DFT results

| Compound | Space group | Case | Theory | Remark | Result |
|---|---|---|---|---|---|
| monoclinic NaFeO2 (sodium ferrite) | Pc | chlorine incorporated on the oxygen sublattice (site 2 of 2), 1 of 16 replaced | r2SCAN meta-GGA | - | total spin magnetic moment of the cell 1 μB; largest local magnetic moment (spin contribution) 3.683 μB |
| monoclinic HfGe2Si3N8 | C2/m | gallium incorporated on the silicon sublattice (6-fold site), 1 of 6 replaced | MS1 | doubtful | total spin magnetic moment of the cell 0.478 μB; largest local magnetic moment (spin contribution) 0.072 μB |
| orthorhombic Sc2MnTeO8 | Cmmm | vanadium incorporated on the tellurium sublattice, 1 of 4 replaced | r2SCAN+rVV10 | doubtful | total spin magnetic moment of the cell 11.07 μB |
| I | C2 | neutral I vacancy (site 1 of 4), 24-atom cell | rVV10 | - | total spin magnetic moment of the cell 0.995 μB; largest local magnetic moment (spin contribution) 0.150 μB |
| InAl3As4 | I212121 | neutral As vacancy (next to 4 Al), 32-atom cell | GGA-PBEsol | doubtful | total spin magnetic moment of the cell 0.333 μB; largest local magnetic moment (spin contribution) 0.046 μB |
| monoclinic YGaAl2N4 | Pm | lead incorporated on the gallium sublattice, 1 of 4 replaced | TASK | - | total spin magnetic moment of the cell 0.997 μB; largest local magnetic moment (spin contribution) 0.202 μB |
| rock salt stannous telluride | Fm-3m | rhenium incorporated on the tin sublattice, 1 of 16 replaced | DFT-LDA | doubtful | total spin magnetic moment of the cell 1.01 μB |
| orthorhombic NaScP2S6 | Fdd2 | magnesium incorporated on the scandium sublattice, 1 of 4 replaced | GGA-PBEsol | - | total spin magnetic moment of the cell 0.925 μB; largest local magnetic moment (spin contribution) 0.054 μB |
| tetragonal Sr2FeO3F | I4mm | neutral strontium vacancy (next to 4 F and 5 O), cell size N_atoms = 28 | GGA-PBEsol | - | total spin magnetic moment of the cell 2 μB; largest local magnetic moment (spin contribution) 3.413 μB |
| LiCuIn2Se4 | I-42m | neutral In vacancy, 32-atom cell | r2SCAN+rVV10 | doubtful: the moment doesn't fit the electron count, so bands are partly filled on this k-mesh | total spin magnetic moment of the cell 2.862 μB; largest local magnetic moment (spin contribution) 0.226 μB |
| rhombohedral V2CrGaO6 | R3 | neutral vanadium-on-chromium antisite defect, cell size N_atoms = 40 | r2SCAN+rVV10 | - | total spin magnetic moment of the cell 5 μB; largest local magnetic moment (spin contribution) 2.433 μB |
| tetragonal Ag2CdSnSe4 | I-42m | phosphorus incorporated on the selenium sublattice, 1 of 20 replaced | r2SCAN meta-GGA | - | total spin magnetic moment of the cell 1 μB; largest local magnetic moment (spin contribution) 0.280 μB |
| monoclinic Cd3PI3 | Pm | silver incorporated on the cadmium sublattice (site 2 of 3), 1 of 12 replaced | r2SCAN meta-GGA | - | total spin magnetic moment of the cell 1 μB; largest local magnetic moment (spin contribution) 0.358 μB |
| NbMn2S6 | - | arsenic incorporated on the sulfur sublattice (next to 1 Mn and 2 Nb) in a sheet, 1 of 18 replaced | GGA-PBEsol | doubtful | total spin magnetic moment of the cell 12.68 μB |
| monoclinic ordered In0.75Al0.25N | Pm | neutral indium vacancy (site 6 of 6), cell size N_atoms = 32 | MS-B86bl | - | total spin magnetic moment of the cell 2.999 μB; largest local magnetic moment (spin contribution) 0.553 μB |
| trigonal Ba3MnSn2O9 | P-3m1 | bismuth incorporated on the tin sublattice, 1 of 4 replaced | r2SCAN meta-GGA | - | total spin magnetic moment of the cell 6.96 μB; largest local magnetic moment (spin contribution) 3.120 μB |
| cubic CuH3NCl | I213 | neutral nitrogen vacancy, cell size N_atoms = 48 | r2SCAN+D3(BJ)-ATM | - | total spin magnetic moment of the cell 1 μB; largest local magnetic moment (spin contribution) 0.134 μB |
| rhombohedral RbTbS2 | R-3m | cesium incorporated on the rubidium sublattice, 1 of 7 replaced | r2SCANh | - | total spin magnetic moment of the cell 42 μB; largest local magnetic moment (spin contribution) 5.851 μB |
| rhombohedral Ca4NiO6 | R-3c | selenium incorporated on the oxygen sublattice, 1 of 24 replaced | r2SCAN+rVV10 | - | total spin magnetic moment of the cell 4 μB; largest local magnetic moment (spin contribution) 1.458 μB |
| trigonal KNiAu3C6N6 | P312 | neutral hydrogen interstitial defect, cell size N_atoms = 34 | GGA-PBEsol | - | total spin magnetic moment of the cell 3 μB; largest local magnetic moment (spin contribution) 1.560 μB |
| orthorhombic AgMnSnSe4 | Imma | neutral interstitial tin, cell size N_atoms = 28 | HISS | - | total spin magnetic moment of the cell 17.18 μB; largest local magnetic moment (spin contribution) 4.373 μB |
| tetragonal Y2Mn3FeSi4 | P-4m2 | cobalt incorporated on the iron sublattice, 1 of 4 replaced | GGA-PBEsol | doubtful | total spin magnetic moment of the cell 24.11 μB |
| Y6TaNbO14 | C2/m | neutral O vacancy (site 4 of 5), 44-atom cell | GGA-PBEsol | doubtful: two programs disagree under PBEsol | total spin magnetic moment of the cell 2 μB |
| CaIrO3-type sodium trifluorozincate | - | neutral hydrogen interstitial defect, cell size N_atoms = 30 | mBJ | doubtful | total spin magnetic moment of the cell 1 μB |